DFT results

Formula; Space group; Functional; ρλ product along the least favorable axis [×10⁻¹⁶ Ω m²]
Al3NiCo2Zr3; P-62m; r2SCAN; 37.3